Computed values

1. tetragonal magnesium mercury zinc telluride Mg$_2$HgZnTe$_4$ in I$\bar{4}$2m, #121: DFT (PBEsol) bulk modulus B$_0$ 40 GPa
2. HfRhP in P-62m, on the lattice of TaRhP: DFT (r2SCAN) density of electronic states g(E) within roughly 0.2 eV on either side of the Fermi level 0.458 states/eV per atom
3. monoclinic RuAsTe in P2$_1$/c, #14: hybrid DFT (HSE06) calculated minimum direct energy gap 1.230 eV
4. monoclinic intermetallic Sr$_4$ZnCdBi$_4$ in Cm, #8, +3.6% isotropic strain within the (001) plane: PBE0 (remark: doubtful) calculated minimum direct energy gap 0.805 eV
5. tetragonal intermetallic Rh$_2$PdGa in I4/mmm, #139: optB88-vdW (remark: doubtful: it includes the strain energy of another functional's geometry) E$_f$ -0.22 eV/atom
6. trigonal SrSbBiO$_6$ in P312, #149, uniaxially strained by +1.5% along [11$\bar{2}$0]: DFT (r2SCAN) E$_{strain}$ 1.493 meV per atom, σ$_{uniaxial}$ (tensile > 0) 2.119 GPa
7. tetragonal Hf$_3$NbCN$_3$ in I4mm, #107: hybrid DFT (HSE06) calculated band-gap energy 0.00 eV
8. CsSnH in Ama2: BEEF-vdW bulk modulus B$_0$ 11 GPa